DFT results

According to r2SCAN, the hexagonal CuGd3S7Si (11-20) surface in No. 173 (terminated by Gd (out of GdS) over Gd, S (out of GdS) and S) has an energy of filled surface states above the top of the valence band of 0.15 eV, an energy separation of unfilled surface states below the conduction-band bottom of 0.73 eV and a half the trace of the surface stress tensor (tensile positive) of 0.2 N/m.

At the r2SCAN+U level, monoclinic O3V2 in No. 15 shows a minimum V–O interatomic distance of 1.94 Å.

According to r2SCAN, the orthorhombic GeNiY (001) surface in No. 62 (terminated by half a layer of Y over Y and, on the other side, terminated by half a layer of Y over NiGe) has an average surface energy of the two slab faces of 1.76 J/m2 and a tensile surface stress averaged over both faces and all in-plane directions of 1.4 N/m.

According to r2SCAN with HSE06 band edges, bismuth-site lead in monoclinic BiGaIr2S6 in No. 11 (in the growth environment that most promotes this defect) has a midgap formation energy of 0.26 eV.

According to r2SCAN, the (100) surface of LaMg4Pd in Pmma (ending in half a plane of Mg over Mg and LaMgPd) has a surface formation energy of 0.98 J/m2.

At the PBE0 level, oxygen-site nitrogen in rutile O2Sn (remark: N_O(+4) may not be converged; the host may rearrange around N_O(+4)) shows a metastable ε(+4/+3) − Ev of 1.41 eV.

At the r2SCAN+rVV10 with HSE06 band edges level, selenium-site iodine in orthorhombic As2CsSe3 in No. 62 (crystallographic site 4c, frac. coords. [0.09, 0.25, 0.59]) shows a ZPL position for hole capture by a center of charge 0 of 1.21 eV, a Franck–Condon relaxation energy on hole trapping by the 0 charge state of 0.40 eV, an avg. phonon energy (h⁺ capture at q = 0) of 14 meV, a Huang–Rhys factor (lower bound) for hole capture in the 0 charge state of 29.5, a classical hole capture barrier from the configuration coordinate diagram (initial charge 0) of 0.41 eV and a PL peak position for radiative hole capture by the 0 charge state of 0.81 eV.

At the HSE06 level, tungsten on the bismuth site in orthorhombic Bi2O6W in No. 29 (Wyckoff position 4a (0.02, 0.58, 0.49)) shows an ε(+3/+2) − Ev of 2.57 eV and an Ec − ε(+3/+2) of 0.79 eV.

According to r2SCAN+rVV10, the tetragonal MgMnSe2 (112) surface in No. 115 (terminated by MgMnSe2 over MgMnSe2) has a change in distance of the outermost Se atoms from the slab midplane on relaxation of 0.14 Å, a change in distance of the outermost Mn atoms from the slab midplane on relaxation of -0.48 Å and a change in distance of the outermost Mg atoms from the slab midplane on relaxation of -0.44 Å.

According to r2SCAN, tetragonal NiO3PScSr2 in No. 129 has a minimum Sc–O interatomic distance of 1.98 Å, a minimum Ni–P interatomic distance of 2.26 Å and a minimum Sr–O interatomic distance of 2.41 Å.

According to r2SCAN with HSE06 band edges, Mg vacancy in MgBeSe2 in I-42d (remark: further charges may be stable) has a no-phonon line energy for electron trapping by the defect in charge state -1 of 1.86 eV, an E_rel (e⁻ capture at q = -1) of 0.47 eV, an average vibrational quantum for electron capture by a centre of charge -1 of 44 meV, a Huang–Rhys factor S (lower bound, electron capture, q = -1) of 10.7, a classical ΔEb for nonradiative electron capture at charge -1 of 1.04 eV and a peak photon energy emitted if electron capture by the -1 charge state is radiative of 1.39 eV.

According to r2SCAN, the (110) surface of BiFeO4 in I41md (ending in 2 O over BiFe) has a local moment on the iron atoms nearest the surface of 2.74 μB.